Computed values

1. rhombohedral Na₄Y₃BiS₈ in R3̄m: r2SCAN shifted to the HSE06 gap long-wavelength refractive index 2.35, ion-clamped dielectric constant 5.51, n at 589 nm 2.48, long-wavelength refractive-index anisotropy 0.144, Δn at 589 nm 0.183, Abbe value 13
2. tetragonal SrMgGa₃ in I4̄m2: r²SCAN volume-normalised absorption cross-section of a small spherical particle in water over 400–700 nm 13 μm²/μm³, volume-normalised absorption cross-section of a small spherical particle in water over 700–1350 nm 5.5 μm²/μm³
3. monoclinic Tl₂BaMnBr₆ in P2₁/c: r2SCAN+U+rVV10 largest magnetic moment from the spin density integrated over an atomic sphere 4.56 μB, ΔE (lowest non-altermagnetic order minus lowest altermagnetic order) -0.5 meV per magnetic atom
4. tetragonal TiCu₄ZnAl₂ in P4/mmm: r²SCAN average atomic basin volume of titanium from Bader analysis 10.3 Å3, average atomic basin volume of copper from Bader analysis 16.0 Å3, average atomic basin volume of zinc from Bader analysis 12.5 Å3, average atomic basin volume of aluminum from Bader analysis 9.2 Å3
5. CaPd4As2 in P42/mnm: r²SCAN As NQCC (absolute value) 37.6 MHz, highest As NQR frequency 21.6 MHz
6. monoclinic C₁₀H₈BrNO₃ in P2₁: r2SCAN+rVV10 energy above the hull (EAH) 392 meV per atom, atomization energy per atom 4.94 eV per atom, density ρ 1.90 g/cm³
7. orthorhombic Ba₂MnGaS₅ in Cmc2₁: r2SCAN+rVV10 hole eff. mass (a direction) 0.70 m0, c-axis hole effective mass 24 m0
8. triclinic CdSb₂H₄F₁₆ in P1̄: HSE06 calculated band-gap energy 6.98 eV
9. CdNp4O12 in C2/m: r2SCAN+U magnetic moment per atom 0.00 μB/atom
10. monoclinic C₁₀S₂Cl₆ in Pc: r2SCAN+rVV10 shifted to the HSE06 gap calculated absorption onset energy minus bandgap 0.01 eV, threshold energy for direct absorption of 10 per micrometer 2.78 eV, direct absorption coefficient at 589 nm 0.00 per μm, ideal solar cell efficiency for a 0.5 μm thick absorber with direct absorption only 7.9 %
11. monoclinic Pd₂PtCu₆ in C2/m: r²SCAN enthalpy of formation -0.12 eV per atom
12. monoclinic Ca₃Fe₂Si₄O₁₄ in C2/c: r2SCAN+U enthalpy of formation -2.94 eV per atom
13. Fe3PdAs8 in P2/m: r²SCAN iron 3d density of states at the Fermi energy per eV per iron atom 0.51, palladium 4d density of states at the Fermi energy per eV per palladium atom 0.085, arsenic 4s density of states at the Fermi energy per eV per arsenic atom 0.010, arsenic 4p density of states at the Fermi energy per eV per arsenic atom 0.11
14. CeSI in Pbca: r2SCAN+rVV10 centre of gravity of the occupied I 5p states with respect to the top of the valence band -2.94 eV
15. Ba2AuIn3Ga4 in P-4m2: r²SCAN CIE 1976 lightness 81, a* (CIELAB colour) 0.00, CIE b* 2, C* 2
16. CuMnOsO6 in P-31c: r2SCAN+U enthalpy of formation -1.26 eV per atom